DFT-PBEsol gives A15 Nb$_3$Si in Pm-3n, cubic (-1.2% equibiaxial strain in (111)) an average DOS within approximately ±0.2 eV of the Fermi level of 1.264 states/eV per atom, a strain energy per atom of 4.636 meV per atom and a ⟨σ$_∥$⟩ (tension positive) of -3.836 GPa.

DFT-r2SCAN gives Hf$_4$TiAl$_3$ in Fmmm, orthorhombic (+1.5% equibiaxial strain in (001)) an average DOS within approximately ±0.2 eV of the Fermi level of 0.962 states/eV per atom, a strain energy per atom of 4.281 meV per atom and a ⟨σ$_∥$⟩ (tension positive) of 2.326 GPa.

DFT-r2SCAN gives TaRuCo in P6$_3$/mmc, hexagonal a volume per atom of 13.6 Å³/atom.

DFT-r2SCAN predicts that MnNi3 in P63/mmc (remark: doubtful) has a bulk modulus B$_0$ of 178 GPa.